When the W(CH3)3(CH)* fragmentation step giving W(CH3)2(CH)* + CH3* on an W(110) slab is calculated with optB88-vdW//rev-vdW-DF2 (remark: the same calculation in rev-vdW-DF2 missed its lab check), the barrier height from the adsorbed reactant to the transition state is 0.19 eV.